Simulation summary

An O atom (neighbours Ga at 1.82 Å (which has 4 O), Zn at 1.98 Å (5 O), In at 2.08 Å (5 O)) in a-InGaZnO4 (low density, 5.24 g/cc) (non-defective cell, melt-quench realization 7, spectrum broadened by 1 eV, photon energies calibrated using the experimental ZnO peak) was studied in LAK with a full core hole on r2SCAN geometries (remark: such values missed their lab check; a learned potential made the glass), where its O K-edge onset energy (σ = 0.25 Mb) equals 531.44 eV, its O K-edge XAS centroid (528–548 eV) equals 538.70 eV, its oxygen K-edge absorption peak energy (1st of 3 peaks) equals 534.9 eV, its energy of the 2nd of 3 peaks in the O K-edge XANES equals 537.3 eV and its O K-edge absorption peak energy (3rd of 3 peaks) equals 542.9 eV.